| Compound | System | Functional | Remark | Mean formation energy per adsorbate (4.1 per nm², against O2(g)) [eV] |
|---|---|---|---|---|
| O atoms adsorbed on the η2-phase CuAl (001) surface, Al/Cu-terminated, in the b < c < a cell setting | A = 1.23 nm² | RPBE//rev-vdW-DF2 | not checked against measurements; the surface itself rearranges; lies above a mixture of thinner and denser layers in rev-vdW-DF2 | -3.43 |